DFT results

Formula & Space group & Case & Theory & Result \\
\hline
Ca5Ge3H & No. 140 & neutral H self-interstitial, 36-atom cell & r2SCAN & density of states within about 0.4 eV of the Fermi level 0.434 states/eV per atom \\
Ba2O6PdY & No. 225 & neutral Ba self-interstitial, 40-atom cell & HSE06 & density of states within about 0.4 eV of the Fermi level 0.550 states/eV per atom \\
In6YZn & No. 123 & Al substitutional on In (site 1 of 2), 1 in 24 & r2SCAN & density of states within about 0.4 eV of the Fermi level 0.453 states/eV per atom \\
C3W4 & No. 139 & neutral C vacancy defect (site 2 of 2), 35-atom cell & HSE06 & density of states within about 0.4 eV of the Fermi level 0.337 states/eV per atom \\
InMg3 & No. 194 & Ge substitutional on In, 1 in 12 & r2SCAN & density of states within about 0.4 eV of the Fermi level 0.403 states/eV per atom \\
Hf4FeGa & P4/mcc & Pb substituting for Ga, 1 in 4 & PBEsol & density of states within about 0.4 eV of the Fermi level 1.112 states/eV per atom \\
Pt5Se8Te2 & P-1 & S substituting for Se (site 1 of 4), 1 in 16 & rVV10 & density of states within about 0.4 eV of the Fermi level 0.336 states/eV per atom \\
anti-rutile dititanium nitride & - & vanadium substitutional on Ti, 12.5% V & HSE12 & density of states within about 0.4 eV of the Fermi level 0.313 states/eV per atom \\
TaCo2Ga & Fm-3m & Nb substituting for Ta, 1 in 8 & PBEsol & density of states within about 0.4 eV of the Fermi level 0.540 states/eV per atom; spin polarisation near the Fermi level -5.44 % \\
B20Na3 & No. 10 & C substitutional on B (site 2 of 6), 1 in 40 & PBEsol & density of states within about 0.4 eV of the Fermi level 0.047 states/eV per atom \\
Ni2PtSi3 & No. 160 & Sn substitutional on Si (site 1 of 3), 1 in 12 & PBEsol & density of states within about 0.4 eV of the Fermi level 0.405 states/eV per atom \\
In3GaTe4 & Pmmm & neutral Te vacancy (site 3 of 3), 32-atom cell & LDA & density of states within about 0.4 eV of the Fermi level 0.396 states/eV per atom \\
AuAg2InSn & Fmm2 & - & PBEsol & density of states within about 0.4 eV of the Fermi level 0.364 states/eV per atom \\
Co6Ni7Cu & P3m1 & - & AM05 & density of states within about 0.4 eV of the Fermi level 1.159 states/eV per atom; spin polarisation near the Fermi level -62.58 %; largest spin moment on one atom 1.664 μB \\
Al4Ni3Pt & No. 139 & neutral Al vacancy defect, 32-atom cell & SG4 & density of states within about 0.4 eV of the Fermi level 0.471 states/eV per atom \\
AuGeHf4N2 & No. 187 & neutral Ge vacancy defect, 32-atom cell & r2SCAN & density of states within about 0.4 eV of the Fermi level 0.393 states/eV per atom \\